F-43m GaP with [Si_P] = 1.5×10²¹ cm⁻³ (6.25% of P sites), periodic array of neutral dopants, at the undoped r2SCAN lattice, no spin-orbit coupling by LAK on r2SCAN geometries (remark: not checked against measurements) -> hole–dopant coupling strength (RMS matrix element × cell volume, Δk = 0.81 Å⁻¹, 0.29 eV from the VBM) 130 eV Å³
2H-stacked WSe2 (P63/mmc) in which sulfur substitutes for 2.08% of the selenium atoms (impurity density 6.7×10²⁰ cm⁻³), bulk layered crystal, periodic array of neutral dopants, at the undoped r2SCAN+rVV10 lattice, no spin-orbit coupling by LAK on r2SCAN+rVV10 geometries (remark: the same calculation in HSE06 missed its lab check) -> theoretical Δ(EC − EV) on doping for the host-like band edges 0.000 eV
platinum dialuminide (No. 225), fluorite-type structure, in hydrostatic tension by r2SCAN (remark: not checked against measurements; in r2SCAN an instability sets in before the peak) -> ideal strength under isotropic triaxial tension (first maximum of the Cauchy stress) 22.3 GPa, average linear strain (engineering) at peak stress 14 %, σ_ideal/(3B) 0.052
Ir(111)-(2×2)-O (fcc hollow, 1/4 ML), band of the bend of CH bonded to two C and Ru (mixed with the C-C stretch of CH bonded to two C and Ru; the 5th highest in wavenumber of 7 such; 7 modes per cell) at the reacting site after the step RuCp2 → C10H9Ru* + H* (RuCp2 dissociates at a C-H bond of a ring), 1.0 nm² cell by rev-vdW-DF2 (remark: such values missed their lab check in r2SCAN+rVV10; the product may have lower forms) -> mean harmonic wavenumber weighted by IR intensity 1014 1/cm
gaseous Rh(MeCp), name: (methylcyclopentadienyl)rhodium by G0W0@ωB97X-D3(BJ)//ωB97X-D3(BJ) (remark: not checked against measurements) -> electron binding energy of occupied level 13, numbered downward from the highest with degenerate levels taken together 13.3 eV, electron binding energy of occupied level 14, numbered downward from the highest with degenerate levels taken together 13.6 eV, electron binding energy of occupied level 15, numbered downward from the highest with degenerate levels taken together 14.4 eV, electron binding energy of occupied level 16, numbered downward from the highest with degenerate levels taken together 14.4 eV, electron binding energy of occupied level 17, numbered downward from the highest with degenerate levels taken together 16.5 eV, electron binding energy of occupied level 18, numbered downward from the highest with degenerate levels taken together 17.4 eV
first transition state in the aqueous cleavage of the Hf-N bond of HfF3-NH2 (a cluster model of the oxidised surface of a nitride of Hf) by H2O2 (keeping its O-O bond), 3 further explicit waters, etchant at 1 mol/L, a path on which the metal first binds the new group; at this point: Hf-O forms by ωB97M-V/SMD//B3LYP-D4 -> Hf-N Wiberg bond order (bond to the leaving group) 0.36, intrinsic atomic orbital (IAO) charge on the Hf center 1.84 e, leaving-nitrogen IAO charge -0.80 e, Wiberg bond index of the forming Hf–O bond 0.11
nickel disilicide (No. 225), vacancy-mediated tin diffusion, on Si's site, paired with a vacancy of Si by PBEsol on r2SCAN geometries (remark: not checked against measurements) -> impurity–vacancy binding energy (positive if attractive) 0.48 eV
AlN(10-10) with OH and H coadsorbed one per site on all first-layer Al and N atoms respectively, band of the O-H stretch of weakly hydrogen-bonded OH bonded to Al (3 modes per cell) at the reacting site before the step O-H* + SiMe3(NMe2) → O-SiMe3* + HNMe2, 0.9 nm² cell by r2SCAN+rVV10 (remark: rough for a hydrogen-bonded group) -> anharmonic vibrational frequency in the Morse approximation 3559 1/cm